Calculated properties

At the r2SCAN+rVV10 level, AuAsS [P2_1] shows a V/N of 22.5 Å³/atom.
At the HSE06 level, Lu2MoO6 [C2/c] shows an optical dielectric constant of 4.15, a min. optical phonon freq. (Γ point) of 68 1/cm and a highest zone-centre vibrational frequency including the LO shift of 912 1/cm.
At the r²SCAN level, matlockite (PbClF) shows an incompressibility of 56 GPa.
At the r²SCAN level, Zr5Pb3O [P6_3/mcm] shows a ΔEf of -0.91 eV atom⁻¹.
According to r2SCAN+rVV10, the (105) surface of InGe2Te3 [Immm] has a specific surface energy of 0.39 J/m^2.
According to r²SCAN, Sc5MoN6 [P-1] has a D_calc of 5.07 g/cm³, an energy relative to competing phases of 2 meV atom⁻¹, a cohesive energy per atom of 6.45 eV atom⁻¹ and a density of states at the Fermi level of 0.08 per eV per atom.
At the r2SCAN+rVV10 level, Rh3P2 [P-4m2] shows a shear modulus G of 71 GPa and a Young's modulus of 192 GPa.
At the r2SCAN+U level, Mg2V3O8 [C2/m] shows a net spin moment of 0.00 Bohr magnetons per atom.
According to r2SCAN+rVV10, La3GdO [Pm-3m] has a largest site-resolved magnetic moment of 7.82 μB, a saturation magnetisation μ_0M_s of 0.00 T, a magnitude of the spin polarisation P at the Fermi energy of 0.00 % and a ferromagnetic stabilization energy relative to the lowest competing magnetic order of -133 meV per magnetic atom.
At the r²SCAN level, Ti4CuO2 [R-3m] shows a V/N of 12.2 Å³/atom.
According to HSE06, Zn8Se7S [F-43m] has a computed band-gap energy (incl. SOC) of 2.26 eV, a D_calc of 5.06 g/cm³ and an energy relative to competing phases of 5 meV atom⁻¹.
According to r2SCAN+rVV10, chalcopyrite BeSnAs2 has a V/N of 22.0 Å³/atom.
At the HSE06 level, AgCuHgSnTe4 [I-4] shows a computed minimum direct energy gap of 0.26 eV.
According to r²SCAN, Sc4GeS3 [Cmmm] (spin-orbit: if heavy) has a ρ(300 K) for 8 nm × 8 nm wire (r2SCAN, SOC-corrected where applicable) of 31.0 μΩ cm.
According to r²SCAN, Hg2SnSiAs4 [I-4] has a T_vis (daylight, 10 nm thick film) of 33 %, a plasmonic quality factor −ε1/ε2 at 800 nm of 0.00, a reflectance (800 nm) of 49 % and a polarised reflectance contrast ΔR at 800 nm of 1 points.
According to r²SCAN, the (221) face of Ti8C2N3 [C2/m] has a workfunction of 3.64 eV.